Simulation summary

compound	symmetry	case	method	remark	heat of formation [eV atom⁻¹]	measured
CuAl2S4	R3m	sheet, 1 layer	PBE+D3(BJ)	-	-0.76	-
B4Co4Fe3Mn	Amm2	-	DFT-PBEsol	-	-0.36	-
B6GaInN4P4	Cm	-	DFT (r2SCAN)	-	-0.12	-
ordered W0.5Mo0.5O3	Pm	2D sheet, 1 layer	DFT (r2SCAN)	doubtful: it includes the strain energy of another functional's geometry	-2.13	-
MgCd2HgTe4	Cm	-	SCAN	doubtful: it includes the strain energy of another functional's geometry	-0.53	-
LaCu2Ge2	I4/mmm	-	DFT-PBE	-	-0.56	-
nickelic oxide	R-3c	-	DFT (r2SCAN)	doubtful: it includes the strain energy of another functional's geometry	-1.06	Ni2O3 (phase not stated): formation enthalpy -489.5 kJ/mol
ordered In0.75Ga0.25Se	Cm	2D sheet, 1 layer	SevenNet-0+D3(BJ) (machine-learned potential)	-	-0.45	-
ordered Ge0.75Si0.25	P63mc	-	DFT (LDA)	doubtful: it includes the strain energy of another functional's geometry	0.02	-
HfGeO4	Cmmm	-	vdW-DF2	doubtful: it includes the strain energy of another functional's geometry	-2.56	-
CdNa2Si	F-43m	-	DFT (LDA)	doubtful: it includes the strain energy of another functional's geometry	0.01	-
B2Co2FeNi	Cm	-	PET-OMat-S (machine-learned potential)	-	-0.26	-
Pt2GeSi	Pm	-	DFT (LDA)	doubtful: it includes the strain energy of another functional's geometry	-0.60	-
ordered Sn0.75Ge0.25F2	C2	-	SevenNet-0 (machine-learned potential)	-	-2.22	-
Mg3Se3TeZn	Imma	-	PET-OMAD-S (machine-learned potential)	-	-0.91	-
Na2Cd3Se2S2	Cmm2	-	PET-OMAD-S (machine-learned potential)	-	-0.69	-